Simulation summary

crystal, case, method, remark, coverage-induced change in adsorption energy from the clean surface (positive if weaker) [eV]
CH3O* on Ru(10-15) at an EtCp precoverage of 1.8 nm⁻², 1.69 nm² cell, optB88-vdW//rev-vdW-DF2, the same calculation in rev-vdW-DF2 missed its lab check on clean surfaces; the clean surface's cell may differ in width, 0.09